Simulation summary

Cd5S3Se2 (Cm), neutral sulfur self-interstitial, supercell of 30 atoms / PBE / largest displacement of a host atom: 1.070 Å
hexagonal GaN, neutral interstitial hydrogen atom, supercell of 36 atoms / PBEsol / largest displacement of a host atom: 0.421 Å
3R-MoSe2, neutral molybdenum self-interstitial, supercell of 36 atoms / rVV10 / largest displacement of a host atom: 0.137 Å
HfGeO4 (Cmmm), neutral interstitial hydrogen atom, supercell of 24 atoms / LDA / largest displacement of a host atom: 0.249 Å